When InC₂ (space group No. 14) is calculated with r2SCAN+rVV10, the volume is 14.6 Å³/atom. We ran r2SCAN on LaCo2Ni3 (space group Pmma) and found that its volume is 14.4 Å³/atom. We ran r2SCAN on Li2(B2H7)(BH4) (space group Cmmm) and found that its volume is 8.4 Å³/atom. We ran r2SCAN on Al₂ZnBaS₅ (space group No. 33) and found that its volume is 24.1 Å³/atom. When ZnBe2S3 (space group Cc) is calculated with r2SCAN+rVV10, the volume is 15.8 Å³/atom. We ran r2SCAN+rVV10 on Mn3GeTe (space group P4/nmm) and found that its volume is 21.8 Å³/atom. We ran r2SCAN+rVV10 on YCrNbO7 (space group P-1) and found that its volume is 13.2 Å³/atom. We ran r2SCAN on Os₃PaB (space group No. 221) and found that its volume is 14.9 Å³/atom. We ran r2SCAN+U on Ti₅Fe₅RbF₃₆ (space group No. 10) and found that its volume is 15.3 Å³/atom. We ran r2SCAN on ZrVZn (space group P4mm) and found that its volume is 16.7 Å³/atom. When NbYF₆ (space group No. 194) is calculated with r2SCAN, the volume is 19.5 Å³/atom. When SmAgUO5 (space group P4/nmm) is calculated with r2SCAN, the volume is 13.5 Å³/atom. We ran r2SCAN on MgAlGeN3 (space group Cc) and found that its volume is 11.3 Å³/atom. We ran r2SCAN+rVV10 on Ga₂Te₃ (space group No. 63) and found that its volume is 33.0 Å³/atom. When MnFeAl (space group I4mm) is calculated with r2SCAN, the volume is 13.3 Å³/atom. We ran r2SCAN on Sn₅Nb₆ (space group No. 194) and found that its volume is 19.9 Å³/atom.